Simulation summary

We ran r2SCAN+rVV10 on AgCd2InSe4 (I-42m) and found that its modulus of elasticity in shear is 13 GPa and its Young modulus is 37 GPa.
We ran r2SCAN+U on gamma-lithium iron(III) oxide (I4₁/amd, tetragonal) and found that its modulus of elasticity in shear is 90 GPa and its Young modulus is 223 GPa.
We ran r2SCAN on beta′-TaRu and found that its modulus of elasticity in shear is 81 GPa and its Young modulus is 220 GPa. In experiments on it, the Young's modulus is 250 GPa (L1_0).
When Cs2Zn3SnP4 (C222) (temperature: 300, mass of: Cs, mass: 1.0) is calculated with Boltzmann equation in r2SCAN+rVV10, with Cs's mass set to 1, the Tr(κph)/3 at T = 300 K from the phonon Boltzmann equation at the r2SCAN level, with one atomic species assigned a different mass is 3.00 W m⁻¹ K⁻¹, the largest principal value of the r2SCAN BTE lattice thermal conductivity tensor at 300 K with the mass of one element artificially altered is 3.45 W m⁻¹ K⁻¹, the smallest principal component of the lattice thermal conductivity tensor at 300 K from the Boltzmann transport equation with r²SCAN and a modified mass for one element is 2.24 W m⁻¹ K⁻¹, the r2SCAN-BTE phonon thermal conductivity anisotropy factor (highest/lowest direction) at 300 K after changing the atomic mass of one element is 1.54, the direction-averaged κL at 300 K without isotope scattering (r2SCAN phonon BTE, modified atomic mass for one element) is 3.03 W m⁻¹ K⁻¹ and the average frequency-normalised phonon broadening at 300 K from Boltzmann transport in r2SCAN with a modified mass for one element is 4.20 %.
When Ba₃Au₂Sn₃ (Cmcm, orthorhombic) is calculated with r2SCAN, the mass density is 7.16 g/cc, the decomposition energy ΔEd (compound minus competing phases) is 43 meV/atom, the cohesive energy of the solid is 3.62 eV atom⁻¹ and the DOS at the Fermi level is 0.73 per eV per atom.
When ZrBi (Cmcm, orthorhombic) is calculated with r2SCAN, the modulus of elasticity in shear is 53 GPa and the Young modulus is 132 GPa.
When Mo₃N₂ (R3̄m, rhombohedral) is calculated with Boltzmann equation in r2SCAN (remark: without scattering by electrons; metallic, and in good metals electrons carry most of the heat; the lattice part leaves out scattering by electrons, so may be too high), the lattice thermal conductivity anisotropy κ_max/κ_min at 300 K (r2SCAN) is 1.48, the minimum over directions of the r2SCAN lattice thermal conductivity (LTC) at 300 K is 17.41 W m⁻¹ K⁻¹ and the mean κ_lat at T = 300 K obtained by solving the phonon Boltzmann equation with r2SCAN force constants is 23.01 W m⁻¹ K⁻¹.
When Ba₄InO (Cmcm, orthorhombic) is calculated with r2SCAN (remark: only rough, in a semimetal), the intermediate-to-maximum principal plasma frequency ratio is 0.91.
We ran r2SCAN on Cu8SiS6 (Pmn21) and found that its r2SCAN high-frequency relative permittivity is 9.47.
We ran r2SCAN on hcp yttrium (P6₃/mmc, hexagonal) and found that its modulus of elasticity in shear is 28 GPa and its Young modulus is 69 GPa. In experiments on it, the shear modulus is 25.8 GPa (hcp) and the Young's modulus is 63.6 GPa (hcp).
We ran r2SCAN+rVV10 on the (112̄0) Sc₂RuAl₃ surface (P6₃/mmc, hexagonal) and found that its work function is 4.00 eV.
When Sc₂MoO₆ (P4₂/mnm, tetragonal) is calculated with r2SCAN, the mass density is 4.45 g/cc, the decomposition energy ΔEd (compound minus competing phases) is 50 meV/atom and the cohesive energy of the solid is 6.47 eV atom⁻¹.